Calculated properties

the cyclic adsorbate cyclo[CH2CHCHCHCHCHCHCH] on a Rh(100) slab was studied in rev-vdW-DF2, where its minimum bond length from adsorbed-species carbon to surface rhodium equals 2.11 angstrom and its longest C-C bond length in the adsorbate equals 1.52 angstrom.